Formula	Space group	Functional	Result
C10H10Cl4MnN2	C2/c	r2SCAN+rVV10	me* at 20° from [10−1] 6.8 m0; me* at 25° from [101] 14 m0; electron m* (∥ b) 15 m0
Cl6 In2 Nb1	P21/c, no. 14	r2SCAN+rVV10	electron m* (∥ b) 2.0 m0; electron effective mass me* at 6° from c 8.2 m0; me* at 6° from the (100) plane normal 20 m0
Fe2 Mg1 O6 Sb1	P1, no. 1	r2SCAN+U	me* at 16° from [1−1−1] 7.6 m0; me* at 13° from [11−1] 9.4 m0; me* at 3° from [1−11] 11 m0
FrCoBr3	P63/mmc	r2SCAN+U+rVV10	electron effective mass in the ab plane 32 m0; me* along c 18 m0
HgTeO3 (mercury(II) tellurite)	P-1, no. 2	DFT-r2SCAN	me* at 23° from the (100) plane normal 0.78 m0; electron effective mass at 19° from the b axis 0.94 m0; electron effective mass me* at 12° from c 1.9 m0
NaV(SO4)2	R-3	r2SCAN+U	electron effective mass in the ab plane 12 m0
Ruddlesden–Popper La2Ag2Ti3O10	-	DFT-r2SCAN	electron effective mass in the ab plane 0.44 m0
K2 Li2 Se1 Te1	P4mm, no. 99	r2SCAN+rVV10	electron effective mass in the ab plane 0.33 m0; me* along c 0.26 m0
CeOBr	P4/nmm	r2SCAN+rVV10	electron effective mass in the ab plane 1.6 m0; me* along c 4.5 m0
Cl8 Cs1 Hg2 Mn1	P-1, no. 2	r2SCAN+U+rVV10	electron effective mass me* at 2° from c 2.4 m0; me* at 16° from [110] 28 m0
Cs2 Np1 S4 Y1	P2/m, no. 10	r2SCAN+rVV10	electron effective mass in a direction tilted 9 degrees from the a axis 0.46 m0; electron m* (∥ b) 0.48 m0; electron effective mass along a direction 9° from the reciprocal axis c* 0.62 m0
ClF (chlorine monofluoride)	P21/c, no. 14	r2SCAN+rVV10	electron m* (∥ b) 0.60 m0; effective mass of electrons normal to the (100) plane 0.86 m0; me* along c 1.9 m0
K1 S3 Te1	P-1, no. 2	r2SCAN+rVV10	electron effective mass at 6° from the b axis 0.29 m0; me* at 9° from [101] 0.43 m0; me* at 13° from [1−1−1] 2.4 m0
I6 O18 Pr2	P21/c, no. 14	DFT-r2SCAN	me* at 10° from the (100) plane normal 2.3 m0; electron m* (∥ b) 2.6 m0; electron effective mass me* at 10° from c 4.4 m0
Cu1 F6 Li2	Pnnm, no. 58	DFT-r2SCAN	electron m* (∥ b) 16 m0; electron effective mass along [100] 18 m0
Cd2 Pb1 Rb4 Sn1	Amm2, no. 38	DFT-r2SCAN	electron effective mass along [100] 0.36 m0; electron m* (∥ b) 0.55 m0; me* along c 1.3 m0
C26H16N8O4	P-1, no. 2	r2SCAN+rVV10	me* at 3° from [110] 2.2 m0; electron effective mass in a direction tilted 24 degrees from the a axis 5.4 m0
Cs1 Er1 Ge1 Se3	P21/m, no. 11	r2SCAN+rVV10	electron m* (∥ b) 0.16 m0; electron effective mass in a direction tilted 4 degrees from the a axis 2.2 m0; electron effective mass along a direction 4° from the reciprocal axis c* 21 m0
Ag1 K3 O6 Pb2	C2/m, no. 12	DFT-r2SCAN	electron effective mass in a direction tilted 6 degrees from the a axis 0.35 m0; electron m* (∥ b) 0.38 m0; electron effective mass along a direction 6° from the reciprocal axis c* 0.49 m0
Al4 O7 Pb1	Pmn21, no. 31	DFT-r2SCAN	me* along c 0.63 m0; electron effective mass along [100] 0.67 m0; electron m* (∥ b) 0.69 m0
Li2CoSiO4	Pmn21	r2SCAN+U	electron effective mass along [100] 12 m0; me* along c 21 m0
Ca4Te3S	P2/c	r2SCAN+rVV10	me* at 3° from [101] 0.37 m0; electron m* (∥ b) 0.39 m0; me* at 3° from [10−1] 0.41 m0
Cr2Ge2O7	C2/m	r2SCAN+U	electron m* (∥ b) 1.2 m0; me* at 23° from [101] 1.4 m0; me* at 10° from [10−1] 38 m0
clinopyroxene LiCrGe2O6	P21/c, no. 14	r2SCAN+U	me* at 11° from the (100) plane normal 2.0 m0; electron m* (∥ b) 2.9 m0; electron effective mass me* at 11° from c 5.2 m0